Calculated properties

Task: estimate the r²SCAN result for decohesion between adjacent (211) planes in cobalt disilicide (CoSi2) (Fm-3m, cubic) (fluorite-type structure, cut between atomic planes 1.08 Å apart, with Co and Si outermost on both sides).
Answer: tensile stress across the cleavage plane when rigidly opened by 1.05 Å 23.1 GPa, tensile stress across the cleavage plane when rigidly opened by 1.4 Å 15.6 GPa, tensile stress across the cleavage plane when rigidly opened by 1.9 Å 7.30 GPa, tensile stress across the cleavage plane when rigidly opened by 2.6 Å 2.73 GPa and tensile stress across the cleavage plane when rigidly opened by 3.6 Å 0.86 GPa

Q: What does r²SCAN give for brittle cleavage along a (001) sheet of C solutes occupying Si lattice sites in molybdenum disilicide (MoSi2) (I4/mmm, tetragonal) (C11b structure, 2.44 C per nm² or 1 per 4 primitive cells of the plane, neutral cell, cut between atomic planes 1.33 Å apart, with Si outermost on both sides)?
A: The tensile stress across the cleavage plane when rigidly opened by 2.2 Å is 4.03 GPa.

Q: What does r²SCAN give for brittle cleavage along a (0001) sheet of V solutes occupying Ru lattice sites in ruthenium (Ru) (P63/mmc, hexagonal) (3.95 V per nm² or 1 per 4 primitive cells of the plane, neutral cell, cut between atomic planes 2.13 Å apart) (remark: r2SCAN probably overstates the clean faces' magnetism)?
A: The tensile stress across the cleavage plane when rigidly opened by 0.25 Å is 32.3 GPa, the tensile stress across the cleavage plane when rigidly opened by 0.45 Å is 39.2 GPa, the tensile stress across the cleavage plane when rigidly opened by 0.54 Å is 39.7 GPa, the tensile stress across the cleavage plane when rigidly opened by 0.65 Å is 39.0 GPa, the tensile stress across the cleavage plane when rigidly opened by 0.9 Å is 34.6 GPa and the tensile stress across the cleavage plane when rigidly opened by 1.4 Å is 22.0 GPa.

Q: What does r²SCAN give for cleavage through a sheet of Mo on Cu sites in the (100) plane of Cu (Fm-3m) (3.92 Mo per nm² or 1 per 4 primitive cells of the plane, neutral cell, cut between atomic planes 1.79 Å apart)?
A: The tensile stress across the cleavage plane when rigidly opened by 0.25 Å is 19.1 GPa, the tensile stress across the cleavage plane when rigidly opened by 0.45 Å is 24.2 GPa, the tensile stress across the cleavage plane when rigidly opened by 0.59 Å is 25.0 GPa, the tensile stress across the cleavage plane when rigidly opened by 0.65 Å is 24.9 GPa, the tensile stress across the cleavage plane when rigidly opened by 0.9 Å is 22.2 GPa and the tensile stress across the cleavage plane when rigidly opened by 1.4 Å is 13.9 GPa.

Task: estimate the PBEsol result for decohesion between adjacent (001) planes in NiFe (P4/mmm, tetragonal) (L10 structure, cut between atomic planes 1.77 Å apart, with Ni outermost on one side and Fe on the other).
Answer: tensile stress across the cleavage plane when rigidly opened by 0.15 Å 19.2 GPa, tensile stress across the cleavage plane when rigidly opened by 0.3 Å 30.6 GPa, tensile stress across the cleavage plane when rigidly opened by 0.45 Å 36.4 GPa, tensile stress across the cleavage plane when rigidly opened by 0.6 Å 38.2 GPa, tensile stress across the cleavage plane when rigidly opened by 0.8 Å 36.3 GPa and tensile stress across the cleavage plane when rigidly opened by 1.05 Å 30.7 GPa

Task: estimate the r²SCAN result for brittle cleavage along a (100) sheet of Ti solutes occupying Mo lattice sites in molybdenum (Mo) (Im-3m, cubic) (2.52 Ti per nm² or 1 per 4 primitive cells of the plane, neutral cell, cut between atomic planes 1.58 Å apart) (remark: r2SCAN probably overstates the clean faces' magnetism).
Answer: tensile stress across the cleavage plane when rigidly opened by 0.25 Å 31.2 GPa, tensile stress across the cleavage plane when rigidly opened by 0.45 Å 41.1 GPa, tensile stress across the cleavage plane when rigidly opened by 0.6 Å 42.9 GPa, tensile stress across the cleavage plane when rigidly opened by 0.65 Å 42.8 GPa, tensile stress across the cleavage plane when rigidly opened by 0.9 Å 39.3 GPa and tensile stress across the cleavage plane when rigidly opened by 1.4 Å 27.6 GPa

Task: estimate the r²SCAN result for brittle cleavage along a (100) sheet of F solutes occupying N lattice sites in titanium nitride (TiN) (Fm-3m, cubic) (2.79 F per nm² or 1 per 4 primitive cells of the plane, neutral cell, cut between atomic planes 2.12 Å apart, with Ti and N outermost on both sides).
Answer: tensile stress across the cleavage plane when rigidly opened by 0.25 Å 27.0 GPa, tensile stress across the cleavage plane when rigidly opened by 0.38 Å 29.2 GPa, tensile stress across the cleavage plane when rigidly opened by 0.45 Å 28.8 GPa, tensile stress across the cleavage plane when rigidly opened by 0.65 Å 24.8 GPa, tensile stress across the cleavage plane when rigidly opened by 0.9 Å 17.9 GPa and tensile stress across the cleavage plane when rigidly opened by 1.4 Å 7.41 GPa

Task: estimate the r²SCAN result for decohesion between adjacent (100) planes in BeCu (Pm-3m, cubic) (cut between atomic planes 1.34 Å apart, with Cu outermost on one side and Be on the other).
Answer: tensile stress across the cleavage plane when rigidly opened by 0.15 Å 11.6 GPa, tensile stress across the cleavage plane when rigidly opened by 0.3 Å 19.0 GPa, tensile stress across the cleavage plane when rigidly opened by 0.45 Å 23.4 GPa, tensile stress across the cleavage plane when rigidly opened by 0.6 Å 25.3 GPa, tensile stress across the cleavage plane when rigidly opened by 0.71 Å 25.7 GPa and tensile stress across the cleavage plane when rigidly opened by 0.8 Å 25.3 GPa

Q: What does r²SCAN give for decohesion between adjacent (111) planes in zinc selenide (ZnSe) (F-43m, cubic) (cut between atomic planes 2.45 Å apart, with Zn outermost on one side and Se on the other)?
A: The tensile stress across the cleavage plane when rigidly opened by 0.15 Å is 7.65 GPa, the tensile stress across the cleavage plane when rigidly opened by 0.3 Å is 11.6 GPa, the tensile stress across the cleavage plane when rigidly opened by 0.45 Å is 13.4 GPa, the tensile stress across the cleavage plane when rigidly opened by 0.6 Å is 13.7 GPa, the tensile stress across the cleavage plane when rigidly opened by 0.8 Å is 13.4 GPa and the tensile stress across the cleavage plane when rigidly opened by 1.05 Å is 12.1 GPa.

Task: estimate the r²SCAN result for decohesion at a (111) layer of interstitial boron atoms in rhodium metal (Rh) (Fm-3m, cubic) (4.0 B per nm² or 1 per 4 primitive cells of the plane, neutral cell, cut between atomic planes 2.19 Å apart) (remark: r2SCAN probably overstates the clean faces' magnetism).
Answer: tensile stress across the cleavage plane when rigidly opened by 2.2 Å 4.94 GPa

Q: What does r²SCAN give for decohesion between adjacent (0001) planes in zinc sulphide (ZnS) (P63mc, hexagonal) (wurtzite structure, cut between atomic planes 2.34 Å apart, with Zn outermost on one side and S on the other)?
A: The tensile stress across the cleavage plane when rigidly opened by 0.15 Å is 9.44 GPa, the tensile stress across the cleavage plane when rigidly opened by 0.3 Å is 14.3 GPa, the tensile stress across the cleavage plane when rigidly opened by 0.45 Å is 16.4 GPa, the tensile stress across the cleavage plane when rigidly opened by 0.6 Å is 17.2 GPa, the tensile stress across the cleavage plane when rigidly opened by 0.64 Å is 17.0 GPa and the tensile stress across the cleavage plane when rigidly opened by 0.8 Å is 16.8 GPa.

Q: What does r²SCAN give for cleavage on the (100) plane of IrO2 (P42/mnm) (rutile-type structure, cut between atomic planes 0.53 Å apart, with O outermost on both sides) (remark: r2SCAN probably overstates the clean faces' magnetism)?
A: The tensile stress across the cleavage plane when rigidly opened by 0.15 Å is 25.5 GPa, the tensile stress across the cleavage plane when rigidly opened by 0.3 Å is 38.5 GPa, the tensile stress across the cleavage plane when rigidly opened by 0.45 Å is 42.9 GPa, the tensile stress across the cleavage plane when rigidly opened by 0.6 Å is 41.8 GPa, the tensile stress across the cleavage plane when rigidly opened by 0.8 Å is 35.8 GPa and the tensile stress across the cleavage plane when rigidly opened by 1.05 Å is 26.3 GPa.

Q: What does r²SCAN give for cleavage on the (0001) plane of Sb (R-3m) (A7 structure, cut between atomic planes 2.37 Å apart)?
A: The tensile stress across the cleavage plane when rigidly opened by 1.05 Å is 1.33 GPa, the tensile stress across the cleavage plane when rigidly opened by 1.4 Å is 1.13 GPa, the tensile stress across the cleavage plane when rigidly opened by 1.9 Å is 0.77 GPa, the tensile stress across the cleavage plane when rigidly opened by 2.6 Å is 0.39 GPa and the tensile stress across the cleavage plane when rigidly opened by 3.6 Å is 0.12 GPa.